DFT results

Co1 Ni3 Si4 (Pm, #6) by DFT (r2SCAN) (remark: doubtful: it includes the strain energy of another functional's geometry) => formation energy per atom -0.47 eV atom⁻¹
Bi1 In4 Sb3 (P-4m2, #115) by PBE+D4 => formation energy per atom -0.02 eV atom⁻¹